DFT results

Calculations on Rb2AgInBr3Cl3 (Fmm2) with DFT-PBEsol (remark: doubtful: the cell and its end members may not have kept one structure) yield an alloy formation enthalpy from the Fm-3m parent compounds Rb2AgInBr6 and Rb2AgInCl6 of 4.155 meV/atom.